When LaCd3 (space group No. 194) is calculated with GGA-PBEsol, the volume per atom is 24.9 A^3/atom.

When Pd2AgSb (space group No. 225) is calculated with r2SCAN+SOC, the volume per atom is 17.1 A^3/atom.